Compound; Functional; Remark; Result
Ti diffusion in fcc Cu (bulk); DFT-r2SCAN; this method missed its lab check; "relative stability of substitutional Ti (energy above the lowest-energy Ti state there) 0.00 eV; E(Ti_Cu + V_Cu pair) − E(most stable Ti state there) 1.14 eV"
migration of Ti atoms through the bulk iridium lattice; RPBE; the same calculation in r2SCAN missed its lab check; "relative stability of substitutional Ti (energy above the lowest-energy Ti state there) 0.00 eV; E(Ti_Ir + V_Ir pair) − E(most stable Ti state there) 1.50 eV"